Calculated properties

compound  case  method  result
Si(OH)3-NHSiH3 cluster (model of Si3N4) at the intermediate of aqueous Si-N bond cleavage by the OH⁻ anion  no further explicit waters, etchant at 1 mol/L, associative path; at this point: adduct  B3LYP-D4/C-PCM  Si(central)–N(leaving) bond length 1.749 angstrom
the first intermediate in the aqueous cleavage of the Si-N bond of SiF3-NHSiH3 (a cluster model of silicon nitride) by water  1 further explicit water, in pure water, associative path; at this point: adduct  B3LYP-D4/C-PCM  Si(central)–N(leaving) bond length 1.700 angstrom; d(Si–O) of the new bond 1.925 angstrom; bond angle between the newly attached and departing groups 88 °
the third transition state in the aqueous cleavage of the Si-N bond of SiF3-NHSiF3 (a cluster model of silicon nitride) by HF with H3O⁺  3 further explicit waters, etchant at 1 mol/L, its parts already together, associative path; at this point: Si-N breaks  B3LYP-D4/C-PCM  Si(central)–N(leaving) bond length 2.570 angstrom; abs(ν_imag) 87 cm-1
fourth transition state in the aqueous cleavage of the Si-N bond of SiF3-NHSiF3 (a cluster model of silicon nitride) by acid hydrolysis with H3O⁺  3 further explicit waters, etchant at 1 mol/L, associative path; at this point: Si-N breaks  B3LYP-D4/C-PCM  Si(central)–N(leaving) bond length 2.293 angstrom; abs(ν_imag) 127 cm-1